Calculated properties

Ni5CoSe8 (F-43m) was studied in r2SCAN, where its formation energy per atom equals -0.36 eV per atom.
Zr2RuGa3 (P63/mmc) was studied in r2SCAN, where its magnetization equals 0.088 T and its spin polarisation P(E_F) equals 53 %.
Within r2SCAN shifted to the HSE06 gap, Mg2ScCr3Se8 (R-3m) is found to have a RI (long-wavelength limit) of 2.74, an electronic dielectric constant of 7.50, a 589 nm refractive index of 3.25, a long-wavelength birefringence of 0.031, a birefringence at 589 nm of 0.025 and a lowest photon energy with direct absorption coefficient α_dir ≥ 1 μm⁻¹ of 2.20 eV.
SnTe2S6 (C2/m) was studied in r2SCAN+rVV10, where its calculated density equals 4.29 g cm⁻³.
Mg2PdAu8 (C2/m) was studied in r2SCAN, where its volume-normalised absorption cross-section of a small spherical particle in water over 400–700 nm equals 27 μm²/μm³ and its volume-normalised absorption cross-section of a small spherical particle in water over 700–1350 nm equals 2.6 μm²/μm³.
Within r2SCAN, FeRh4Zn2In (P4/mmm) is found to have a logarithmic volume derivative of the magnetic moment of 0.52 and a bulk modulus −V(∂P/∂V) of 193 GPa.
Within r2SCAN, Nb5Pd2 (I4/mmm) is found to have a second-order elastic constant C11 of 237 GPa, a second-order elastic constant C12 of 180 GPa, a second-order elastic constant C13 of 145 GPa, a second-order elastic constant C33 of 261 GPa, a second-order elastic constant C44 of 37.1 GPa and a second-order elastic constant C66 of 59.0 GPa.
Sn-119 Moessbauer spectrometry of Ba2Au4Sn3Sb (P-4m2) was studied in r2SCAN, where its ⟨δ⟩ relative to CaSnO3 or SnO2 equals 2.11 mm/s.
WFeNiIr (I-4m2) was studied in r2SCAN, where its worst-axis resistivity scaling figure of merit ρ_0 × λ equals 14.9 ×10⁻¹⁶ Ω m² and its degree of transport spin polarisation equals -44 %.
PrAlGe (I4_1md) was studied in r2SCAN, where its solar absorptance α_s (opaque) equals 46 %, its visible light transmission (VLT) through a 10 nm film equals 26 %, its energy width ΔE of the hyperbolic window equals 0.00 eV and its ⟨ε_2^inter⟩ (800–2500 nm) equals 42.
Eu-151 Moessbauer spectrometry of EuNiGe2 (Cmcm) was studied in r2SCAN, where its Eu Mössbauer isomer shift with respect to EuF3 equals -8.3 mm/s, its signed quadrupole coupling constant (QCC) of Eu equals 6.20 mm/s, its zz component of the Eu electric-field-gradient tensor in its principal axis system equals 4.93 ×10²¹ V/m² and its asymmetry parameter η of the Eu EFG tensor equals 0.32.
Cu2Ti5S10 (P-1) was studied in r2SCAN, where its NN Cu–S separation equals 2.40 angstrom and its NN Ti–S separation equals 2.42 angstrom.
Within r2SCAN+rVV10 shifted to the HSE06 gap, Y7PtBr12 (R-3) is found to have a RI (long-wavelength limit) of 2.75, an electronic dielectric constant of 7.57, a 589 nm refractive index of 2.56, a long-wavelength birefringence of 0.388, a birefringence at 589 nm of 1.084 and a lowest photon energy with direct absorption coefficient α_dir ≥ 1 μm⁻¹ of 0.80 eV.
Ag3F (P21/m) was studied in r2SCAN, where its second-order elastic constant C46 equals -4.8 GPa.
MgRhCu2 (I-4m2) was studied in r2SCAN, where its zz component of the Mg electric-field-gradient tensor in its principal axis system equals -0.64 ×10²¹ V/m², its asymmetry parameter η of the Mg EFG tensor equals 0.00, its Mg quadrupolar coupling constant C_Q (absolute value) equals 3.09 MHz, its highest NQR transition frequency for Mg equals 0.927 MHz, its zz component of the Rh electric-field-gradient tensor in its principal axis system equals 3.91 ×10²¹ V/m² and its asymmetry parameter η of the Rh EFG tensor equals 0.00.
Ag2ZnGeS4 (Pmn2_1) was studied in r2SCAN, where its incompressibility equals 64 GPa.
Within r2SCAN, YCd4O(BO3)3 (Cm) is found to have a formation energy per atom of -2.25 eV per atom.
TbSb2 (Cmce) was studied in r2SCAN+rVV10, where its volume equals 27.5 Å^3/atom.
CeAu2Si2 (I4/mmm) was studied in r2SCAN, where its magnitude of the Ce spin magnetic moment with spin-orbit coupling equals 0.89 μ_B.
Within r2SCAN+rVV10, AgMg2InSe4 (I-42m) is found to have an electron DOS effective mass of 0.17 m_0, an electron effective density of states (Nc) at 300 K of 1.8e+18 per cm³, a spacing of the two lowest CBs of 1.58 eV, a valence-band hole effective mass of 1.1 m_0, a valence band DOS mass of 2.9 m_0 and an effective density of states in the valence band at 300 K of 1.3e+20 per cm³.
ushkovite (MgFe2(PO4)2(OH)2·8H2O) was studied in r2SCAN+U, where its effective hole mass m_h parallel to [1−10] equals 1.1 m_0 and its hole effective mass along a direction 19° from [110] equals 20 m_0.
Within r2SCAN, Ca2MgPd3Al4 (P-4m2) is found to have a plasma frequency ω_p of 5.31 eV, a Fermi velocity v_F (rms) of 6.59 ×10⁵ m/s, a ρλ of 11.8 ×10⁻¹⁶ Ω m², a minimum plasma frequency of 3.46 eV, an ω_p,max of 6.02 eV and a resistivity × MFP along the best axis of 9.22 ×10⁻¹⁶ Ω m².
Within r2SCAN, Sn-119 Moessbauer spectrometry of Ti3Al2Sn (Cmmm) is found to have a Sn Mössbauer isomer shift with respect to CaSnO3 or SnO2 of 1.54 mm/s, a ΔE_Q(Sn) of 1.17 mm/s, a zz component of the Sn electric-field-gradient tensor in its principal axis system of -14.0 ×10²¹ V/m² and an asymmetry parameter η of the Sn EFG tensor of 0.24.
Within r2SCAN+rVV10, HgZnSe2 (I-42d) is found to have an electron DOS effective mass of 0.051 m_0, an electron effective density of states (Nc) at 300 K of 2.9e+17 per cm³, a spacing of the two lowest CBs of 2.21 eV, a valence-band hole effective mass of 0.62 m_0, a valence band DOS mass of 0.94 m_0 and an effective density of states in the valence band at 300 K of 2.3e+19 per cm³.
Within r2SCAN+rVV10, Ca2LaRu (Cmcm) is found to have an imaginary dielectric function ε_2 (interband only) at 3 eV of 9.4 and an imaginary dielectric function ε_2 (interband only) at 5 eV of 4.1.
V4Ru3Ir (Pmmm) was studied in r2SCAN, where its occupation n_3d per V atom equals 3.8, its band center ε_3d − E_F of occupied V states equals -2.66 eV, its occupation n_4d per Ru atom equals 7.3, its band center ε_4d − E_F of occupied Ru states equals -3.54 eV, its occupation n_5d per Ir atom equals 7.9 and its band center ε_5d − E_F of occupied Ir states equals -4.13 eV.
Within r2SCAN, La2Zn5Pb (Cmcm) is found to have an ε′(633 nm) of 0.80 and an absorptive part ε_2 of the complex permittivity for 633 nm light of 24.
Hg2CrPaO6 (R-3) was studied in r2SCAN+U, where its zz component of the Cr electric-field-gradient tensor in its principal axis system equals -0.30 ×10²¹ V/m², its asymmetry parameter η of the Cr EFG tensor equals 0.03, its Cr quadrupolar coupling constant C_Q (absolute value) equals 1.09 MHz, its highest NQR transition frequency for Cr equals 0.543 MHz, its zz component of the O electric-field-gradient tensor in its principal axis system equals 5.45 ×10²¹ V/m² and its asymmetry parameter η of the O EFG tensor equals 0.66.
Within r2SCAN, PrNi2 (Fd-3m) is found to have an occupation n_5d per Pr atom of 2.6, a band center ε_5d − E_F of occupied Pr states of -2.62 eV, an occupation n_3d per Ni atom of 8.9 and a band center ε_3d − E_F of occupied Ni states of -1.82 eV.
LiMg2ScSe4 (P2/m) was studied in HSE06, where its computed band gap E_g equals 1.95 eV.
Within r2SCAN+U, Bi4CoFe3O12 (P1) is found to have an incompressibility of 111 GPa.
Within r2SCAN, La2IrPt3Ga4 (P-4m2) is found to have an average Bader volume per La atom of 20.9 Å³, an average Bader volume per Ir atom of 22.4 Å³, an average Bader volume per Pt atom of 24.3 Å³ and an average Bader volume per Ga atom of 13.9 Å³.